Simulation summary

At the r2SCAN+U level, CdF$_7$MoTl [Cmcm] shows a mean Bader charge on thallium atoms of 0.93 e, a mean Bader charge on cadmium atoms of 1.57 e, a mean Bader charge on molybdenum atoms of 2.63 e and a mean Bader charge on fluorine atoms of -0.73 e.
At the DFT (r2SCAN) level, As$_2$PRbZn$_4$ [P4/mmm] shows a mean Bader charge on rubidium atoms of 0.80 e, a mean Bader charge on zinc atoms of 0.59 e, a mean Bader charge on arsenic atoms of -0.99 e and a mean Bader charge on phosphorus atoms of -1.18 e.
According to DFT (r2SCAN), AsPd$_3$Sn$_2$ [Cmc2$_1$] has a mean Bader charge on palladium atoms of -0.41 e, a mean Bader charge on tin atoms of 0.64 e and a mean Bader charge on arsenic atoms of -0.05 e.
According to r2SCAN+rVV10, Cd$_2$HgMgS$_4$ [I$\bar{4}$2m] has a mean Bader charge on magnesium atoms of 1.67 e, a mean Bader charge on mercury atoms of 0.59 e, a mean Bader charge on cadmium atoms of 0.93 e and a mean Bader charge on sulfur atoms of -1.03 e.
At the DFT (r2SCAN) level, CrNiP [P$\bar{6}$2m] shows a mean Bader charge on chromium atoms of 1.02 e, a mean Bader charge on nickel atoms of -0.05 e and a mean Bader charge on phosphorus atoms of -0.97 e.
According to DFT (r2SCAN), HoPt4In [F-43m] has a mean Bader charge on holmium atoms of 1.78 e, a mean Bader charge on platinum atoms of -0.62 e and a mean Bader charge on indium atoms of 0.70 e.
According to r2SCAN+rVV10, AuBaSe$_3$Y [Pnma] has a mean Bader charge on barium atoms of 1.45 e, a mean Bader charge on yttrium atoms of 1.95 e, a mean Bader charge on gold atoms of -0.16 e and a mean Bader charge on selenium atoms of -1.08 e.
According to DFT (r2SCAN), Ge$_6$Os$_7$U$_4$ [Im$\bar{3}$m] has a mean Bader charge on uranium atoms of 1.58 e, a mean Bader charge on osmium atoms of -0.71 e and a mean Bader charge on germanium atoms of -0.22 e.
According to r2SCAN+rVV10, TiGeTe [P4/nmm] has a mean Bader charge on titanium atoms of 1.40 e, a mean Bader charge on germanium atoms of -0.56 e and a mean Bader charge on tellurium atoms of -0.85 e.
According to DFT (r2SCAN), As$_2$Mg$_3$O$_8$ [Cmce] has a mean Bader charge on magnesium atoms of 1.77 e, a mean Bader charge on arsenic atoms of 2.85 e and a mean Bader charge on oxygen atoms of -1.38 e.
According to DFT (r2SCAN), BRh [Pnma] has a mean Bader charge on rhodium atoms of -0.05 e and a mean Bader charge on boron atoms of 0.05 e.
According to r2SCAN+rVV10, C$_8$H$_9$NOS [P$\bar{1}$] has a mean Bader charge on carbon atoms of 0.19 e, a mean Bader charge on hydrogen atoms of 0.11 e, a mean Bader charge on oxygen atoms of -1.16 e, a mean Bader charge on nitrogen atoms of -1.33 e and a mean Bader charge on sulfur atoms of -0.03 e.
According to r2SCAN+rVV10, CeK$_3$Pu$_2$S$_6$ [C2/m] has a mean Bader charge on potassium atoms of 0.80 e, a mean Bader charge on cerium atoms of 1.87 e, a mean Bader charge on plutonium atoms of 1.83 e and a mean Bader charge on sulfur atoms of -1.32 e.
According to DFT (r2SCAN), BiN$_2$U$_2$ [I4/mmm] has a mean Bader charge on bismuth atoms of -1.05 e, a mean Bader charge on uranium atoms of 2.05 e and a mean Bader charge on nitrogen atoms of -1.53 e.
At the DFT (r2SCAN) level, Al$_4$La$_2$O$_9$ [Pbam] shows a mean Bader charge on lanthanum atoms of 2.15 e, a mean Bader charge on aluminum atoms of 2.58 e and a mean Bader charge on oxygen atoms of -1.62 e.
According to DFT (r2SCAN), Nb14VRu [P4/mmm] has a mean Bader charge on niobium atoms of 0.08 e, a mean Bader charge on vanadium atoms of 0.25 e and a mean Bader charge on ruthenium atoms of -1.44 e.
According to r2SCAN+rVV10, Ba2Pt3AgBi4 [P-4m2] has a mean Bader charge on barium atoms of 1.31 e, a mean Bader charge on platinum atoms of -1.04 e, a mean Bader charge on silver atoms of -0.20 e and a mean Bader charge on bismuth atoms of 0.17 e.
According to DFT (r2SCAN), Ir$_2$La$_4$Pd [C2/m] has a mean Bader charge on lanthanum atoms of 1.24 e, a mean Bader charge on iridium atoms of -1.87 e and a mean Bader charge on palladium atoms of -1.21 e.
According to DFT (r2SCAN), Zr2Fe3Rh [P63/mmc] has a mean Bader charge on zirconium atoms of 1.38 e, a mean Bader charge on iron atoms of -0.42 e and a mean Bader charge on rhodium atoms of -1.50 e.
At the r2SCAN+rVV10 level, Br$_8$Ca$_3$Cd [R$\bar{3}$m] shows a mean Bader charge on calcium atoms of 1.55 e, a mean Bader charge on cadmium atoms of 1.09 e and a mean Bader charge on bromine atoms of -0.72 e.
At the DFT (r2SCAN) level, cubic Laves phase Al$_2$Y shows a mean Bader charge on yttrium atoms of 1.39 e and a mean Bader charge on aluminum atoms of -0.69 e.
At the r2SCAN+rVV10 level, C$_6$H$_{15}$NO$_2$ [P$\bar{1}$] shows a mean Bader charge on carbon atoms of 0.31 e, a mean Bader charge on hydrogen atoms of 0.13 e, a mean Bader charge on oxygen atoms of -1.29 e and a mean Bader charge on nitrogen atoms of -1.19 e.
At the DFT (r2SCAN) level, CaPd$_7$Pt$_2$Sr$_2$ [R$\bar{3}$m] shows a mean Bader charge on strontium atoms of 1.34 e, a mean Bader charge on calcium atoms of 1.48 e, a mean Bader charge on palladium atoms of -0.44 e and a mean Bader charge on platinum atoms of -0.52 e.
At the DFT (r2SCAN) level, MgRhAl5 [P4/mmm] shows a mean Bader charge on magnesium atoms of 1.60 e, a mean Bader charge on rhodium atoms of -4.38 e and a mean Bader charge on aluminum atoms of 0.56 e.